TaNbN2 [P-6] | DFT (PBE) | electronic DOS in a window of about ±0.4 eV centered on the Fermi energy 0.136 states/eV per atom
TaTi3N4 [P-3m1, no. 164], neutral Ta vacancy, 32-atom supercell | DFT (PBE) | electronic DOS in a window of about ±0.4 eV centered on the Fermi energy 0.595 states/eV per atom
NbWS2Se2 [P3m1, no. 156], Sb atom occupying a Nb lattice site, substituted fraction x = 1/4 | PBE+D3(BJ) | electronic DOS in a window of about ±0.4 eV centered on the Fermi energy 0.274 states/eV per atom
ordered VTa0.5Nb0.5O4 [Pm, no. 6] | DFT (PBE) | electronic DOS in a window of about ±0.4 eV centered on the Fermi energy 0.391 states/eV per atom | near-E_F spin polarization 75.07 % | largest on-site spin moment 1.757 μ_B | formation energy referenced to the Pmn21 phases of VNbO4 and VTaO4 -3.705 meV/atom